Calculations on the reaction cyclo[CH2CH2CH2CH2CH2CH2]* → cyclo[CH2CH2CH2CH2CH2CH]* + H* on Si-terminated Mo3Si(110) with rev-vdW-DF2 (remark: the barrier may be too low, as DFT didn't follow the whole path) yield a C-H distance in the transition state (breaking bond) of 2.29 Å, a magnitude of the transition state's imaginary frequency (rigid slab) of 266 cm-1, a net Bader charge on the adsorbate in the transition state of -0.82 e and a zero-point correction to the forward barrier of -0.15 eV.
With rev-vdW-DF2, we obtain for CH dissociation (CH* → C* + H*) on Rh(111) with atomic iodine preadsorbed at 6.0 nm⁻² (surface cell area 1.01 nm²) a C-H distance in the transition state (breaking bond) of 1.65 Å, a magnitude of the transition state's imaginary frequency (rigid slab) of 806 cm-1, a net Bader charge on the adsorbate in the transition state of -0.32 e and a zero-point correction to the forward barrier of -0.14 eV.
Calculations on the reaction dmbd* → CH3C(CH2)C(CH2)CH2* + H* on Al-terminated RuAl(100) (dmbd: 2,3-dimethylbutadiene) with rev-vdW-DF2 yield a C-H distance in the transition state (breaking bond) of 1.63 Å, a magnitude of the transition state's imaginary frequency (rigid slab) of 1238 cm-1, a net Bader charge on the adsorbate in the transition state of -2.09 e and a zero-point correction to the forward barrier of -0.19 eV.
With rev-vdW-DF2, we obtain for CH3CHCH2* dissociation to CH3CHCH* + H* on the CoSi2(110) surface exposing both Co and Si (remark: the barrier may be too low, as DFT didn't follow the whole path) a C-H distance in the transition state (breaking bond) of 1.92 Å, a magnitude of the transition state's imaginary frequency (rigid slab) of 112 cm-1, a net Bader charge on the adsorbate in the transition state of -1.64 e and a zero-point correction to the forward barrier of -0.16 eV.
Calculations on the conversion of adsorbed CCHCHCHCHCC and adsorbed oxygen into adsorbed CCCHCHCHCC and adsorbed OH on Mo(110) with rev-vdW-DF2 yield a C-H distance in the transition state (breaking bond) of 1.60 Å, a H-O distance in the transition state (forming bond) of 1.22 Å, a magnitude of the transition state's imaginary frequency (rigid slab) of 1448 cm-1, a net Bader charge on the adsorbate in the transition state of -3.41 e and a zero-point correction to the forward barrier of -0.16 eV.
With rev-vdW-DF2, we obtain for CHC* → C2* + H* on Ru(10-15) a C-H distance in the transition state (breaking bond) of 1.53 Å, a magnitude of the transition state's imaginary frequency (rigid slab) of 842 cm-1, a net Bader charge on the adsorbate in the transition state of -0.88 e and a zero-point correction to the forward barrier of -0.13 eV.
With rev-vdW-DF2, we obtain for dissociation of adsorbed CH3CH2CH2CH into CH3CH2CH2C* and H* on Al-terminated Al3Ti(110) a C-H distance in the transition state (breaking bond) of 1.63 Å, a magnitude of the transition state's imaginary frequency (rigid slab) of 775 cm-1, a net Bader charge on the adsorbate in the transition state of -2.08 e and a zero-point correction to the forward barrier of -0.15 eV.
With rev-vdW-DF2, we obtain for the reaction IrCp(CO)2* → Ir(cyclo[CCHCHCHCH])(CO)2* + H* on Al/Ir-terminated IrAl(110) a C-H distance in the transition state (breaking bond) of 1.33 Å, a magnitude of the transition state's imaginary frequency (rigid slab) of 323 cm-1, a net Bader charge on the adsorbate in the transition state of -0.77 e and a zero-point correction to the forward barrier of -0.17 eV.